Calculated properties

monoclinic Pd<sub>3</sub>Au<sub>2</sub>Zn<sub>2</sub> in C2/m, no. 12 was studied in DFT-r2SCAN, where its states at the Fermi level per eV per atom of its element (Pd 4d) equals 0.33, its states at the Fermi level per eV per atom of its element (Au 5d) equals 0.086 and its states at the Fermi level per eV per atom of its element (Zn 3d) equals 0.007.
cubic Mg<sub>3</sub>Rh<sub>3</sub>Si<sub>8</sub> in F-43m, no. 216 was studied in DFT-r2SCAN, where its states at the Fermi level per eV per atom of its element (Rh 4d) equals 0.31 and its states at the Fermi level per eV per atom of its element (Si 3p) equals 0.40.
Within DFT-r2SCAN, orthorhombic Ca<sub>2</sub>Rh<sub>3</sub>Ga<sub>5</sub> in Ibam, no. 72 is found to have a states at the Fermi level per eV per atom of its element (Ca 3d) of 0.37, a states at the Fermi level per eV per atom of its element (Rh 4d) of 0.53, a states at the Fermi level per eV per atom of its element (Ga 4s) of 0.049 and a states at the Fermi level per eV per atom of its element (Ga 4p) of 0.50.
Within DFT-r2SCAN, tetragonal Ti<sub>5</sub>PtSb<sub>2</sub> in I4/mcm, no. 140 is found to have a states at the Fermi level per eV per atom of its element (Ti 3d) of 1.06, a states at the Fermi level per eV per atom of its element (Pt 5d) of 0.19, a states at the Fermi level per eV per atom of its element (Sb 5s) of 0.008 and a states at the Fermi level per eV per atom of its element (Sb 5p) of 0.064.
La2Cu3Zn2 in Cmcm was studied in DFT-r2SCAN, where its states at the Fermi level per eV per atom of its element (La 5d) equals 1.20, its states at the Fermi level per eV per atom of its element (La 4f) equals 0.12, its states at the Fermi level per eV per atom of its element (Cu 3d) equals 0.083 and its states at the Fermi level per eV per atom of its element (Zn 3d) equals 0.009.
monoclinic Y<sub>2</sub>Ir<sub>2</sub>Ga in C2/c, no. 15 was studied in DFT-r2SCAN, where its states at the Fermi level per eV per atom of its element (Y 4d) equals 0.59, its states at the Fermi level per eV per atom of its element (Ir 5d) equals 0.54, its states at the Fermi level per eV per atom of its element (Ga 4s) equals 0.059 and its states at the Fermi level per eV per atom of its element (Ga 4p) equals 0.49.
Th11Ru12C18 in I-43m was studied in DFT-r2SCAN, where its states at the Fermi level per eV per atom of its element (Th 6d) equals 0.31, its states at the Fermi level per eV per atom of its element (Th 5f) equals 0.20, its states at the Fermi level per eV per atom of its element (Ru 4d) equals 0.45 and its states at the Fermi level per eV per atom of its element (C 2p) equals 0.12.
Ag2(BF4)F2 in Pmc21 was studied in DFT-r2SCAN, where its states at the Fermi level per eV per atom of its element (Ag 4d) equals 0.64, its states at the Fermi level per eV per atom of its element (B 2p) equals 0.002 and its states at the Fermi level per eV per atom of its element (F 2p) equals 0.097.
rock salt ThP was studied in DFT-r2SCAN, where its states at the Fermi level per eV per atom of its element (Th 6d) equals 0.67, its states at the Fermi level per eV per atom of its element (Th 5f) equals 0.38 and its states at the Fermi level per eV per atom of its element (P 3p) equals 0.091.
Within DFT-r2SCAN, Sc2NiAl in P4/mmm is found to have a states at the Fermi level per eV per atom of its element (Sc 3d) of 0.56, a states at the Fermi level per eV per atom of its element (Ni 3d) of 0.53 and a states at the Fermi level per eV per atom of its element (Al 3p) of 0.33.
Th4PdPt3 in Pmm2 was studied in DFT-r2SCAN, where its states at the Fermi level per eV per atom of its element (Th 6d) equals 0.65, its states at the Fermi level per eV per atom of its element (Th 5f) equals 0.20, its states at the Fermi level per eV per atom of its element (Pd 4d) equals 0.099 and its states at the Fermi level per eV per atom of its element (Pt 5d) equals 0.10.
Within DFT-r2SCAN, tetragonal Ni<sub>2</sub>RuAl<sub>3</sub> in P4/mmm, no. 123 is found to have a states at the Fermi level per eV per atom of its element (Ni 3d) of 0.36, a states at the Fermi level per eV per atom of its element (Ru 4d) of 0.41 and a states at the Fermi level per eV per atom of its element (Al 3p) of 0.19.
Within DFT-r2SCAN, orthorhombic VRh<sub>2</sub>Pt in Ama2, no. 40 is found to have a states at the Fermi level per eV per atom of its element (V 3d) of 0.72, a states at the Fermi level per eV per atom of its element (Rh 4d) of 0.83 and a states at the Fermi level per eV per atom of its element (Pt 5d) of 0.55.
tetragonal Sc<sub>4</sub>HfIn<sub>5</sub> in P4/mmm, no. 123 was studied in DFT-r2SCAN, where its states at the Fermi level per eV per atom of its element (Sc 3d) equals 0.76, its states at the Fermi level per eV per atom of its element (Hf 5d) equals 0.84, its states at the Fermi level per eV per atom of its element (In 5s) equals 0.019 and its states at the Fermi level per eV per atom of its element (In 5p) equals 0.15.
CaLa2PtAl3Ge2 in Amm2 was studied in DFT-r2SCAN, where its states at the Fermi level per eV per atom of its element (Ca 3d) equals 0.27, its states at the Fermi level per eV per atom of its element (La 5d) equals 0.68, its states at the Fermi level per eV per atom of its element (La 4f) equals 0.095, its states at the Fermi level per eV per atom of its element (Pt 5d) equals 0.38, its states at the Fermi level per eV per atom of its element (Al 3p) equals 0.34 and its states at the Fermi level per eV per atom of its element (Ge 4s) equals 0.057.
tetragonal La<sub>2</sub>Pd<sub>4</sub>AgSi<sub>3</sub> in P-4m2, no. 115 was studied in DFT-r2SCAN, where its states at the Fermi level per eV per atom of its element (La 5d) equals 0.72, its states at the Fermi level per eV per atom of its element (La 4f) equals 0.084, its states at the Fermi level per eV per atom of its element (Pd 4d) equals 0.28, its states at the Fermi level per eV per atom of its element (Ag 4d) equals 0.079 and its states at the Fermi level per eV per atom of its element (Si 3p) equals 0.58.
Within DFT-r2SCAN, orthorhombic Mo<sub>5</sub>Pt<sub>3</sub> in Cmmm, no. 65 is found to have a states at the Fermi level per eV per atom of its element (Mo 4d) of 0.77 and a states at the Fermi level per eV per atom of its element (Pt 5d) of 0.31.
Within DFT-r2SCAN, monoclinic Ba<sub>3</sub>MgGa<sub>2</sub> in P2<sub>1</sub>/c, no. 14 is found to have a states at the Fermi level per eV per atom of its element (Ba 5d) of 0.60, a states at the Fermi level per eV per atom of its element (Ga 4s) of 0.019 and a states at the Fermi level per eV per atom of its element (Ga 4p) of 0.70.
Within DFT-r2SCAN, orthorhombic Hf<sub>2</sub>RuPt in Cmcm, no. 63 is found to have a states at the Fermi level per eV per atom of its element (Hf 5d) of 0.24, a states at the Fermi level per eV per atom of its element (Ru 4d) of 0.17 and a states at the Fermi level per eV per atom of its element (Pt 5d) of 0.087.
tetragonal Y<sub>2</sub>Cu<sub>3</sub>Sn<sub>6</sub> in I4mm, no. 107 was studied in DFT-r2SCAN, where its states at the Fermi level per eV per atom of its element (Y 4d) equals 0.42, its states at the Fermi level per eV per atom of its element (Cu 3d) equals 0.078, its states at the Fermi level per eV per atom of its element (Sn 5s) equals 0.039 and its states at the Fermi level per eV per atom of its element (Sn 5p) equals 0.27.
orthorhombic Y<sub>2</sub>RhZn in Amm2, no. 38 was studied in DFT-r2SCAN, where its states at the Fermi level per eV per atom of its element (Y 4d) equals 0.90, its states at the Fermi level per eV per atom of its element (Rh 4d) equals 0.22 and its states at the Fermi level per eV per atom of its element (Zn 3d) equals 0.014.
Within r2SCAN+rVV10, orthorhombic BaBi<sub>3</sub> in Cmcm, no. 63 is found to have a states at the Fermi level per eV per atom of its element (Ba 5d) of 0.36, a states at the Fermi level per eV per atom of its element (Bi 6s) of 0.038 and a states at the Fermi level per eV per atom of its element (Bi 6p) of 0.52.
Ta2Pt9Cu in P4/mmm was studied in DFT-r2SCAN, where its states at the Fermi level per eV per atom of its element (Ta 5d) equals 0.22, its states at the Fermi level per eV per atom of its element (Pt 5d) equals 0.42 and its states at the Fermi level per eV per atom of its element (Cu 3d) equals 0.40.
monoclinic Ca<sub>3</sub>RhIn<sub>2</sub> in C2/c, no. 15 was studied in DFT-r2SCAN, where its states at the Fermi level per eV per atom of its element (Ca 3d) equals 0.25, its states at the Fermi level per eV per atom of its element (Rh 4d) equals 0.41, its states at the Fermi level per eV per atom of its element (In 5s) equals 0.015 and its states at the Fermi level per eV per atom of its element (In 5p) equals 0.53.